With DFT-r2SCAN, we obtain for Tl2HgSiTe4 [I-42m] a density of 7.29 g cm⁻³, an energy relative to competing phases of -4 meV/atom and a cohesion energy of 2.57 eV per atom. When it is measured, the density is 7.687 g/cm³ (tetragonal, X-ray density).
Calculations on Mg2Pt3B [P4_332] (non-spin-polarized) with DFT-r2SCAN yield a density of 12.68 g cm⁻³, a cohesion energy of 5.10 eV per atom and a density of states at the Fermi level of 0.215 per eV per atom.
Calculations on FeCu3Al6 [P3m1] with DFT-r2SCAN yield a density of 4.73 g cm⁻³, an energy relative to competing phases of 19 meV/atom, a cohesion energy of 4.02 eV per atom and a density of states at the Fermi level of 0.25 per eV per atom.
With r2SCANh, we obtain for Mg16S15Br [I-43m] a density of 2.14 g cm⁻³ and an energy relative to competing phases of 93 meV/atom.